Calculated properties

| formula | method | remark | work of separation per unit area [J m-2] |
|---|---|---|---|
| monoclinic NbAs2(20-1)/tetragonal LiOH(001) | r2SCAN+rVV10 | this method failed a lab check: work of separation | 0.350 |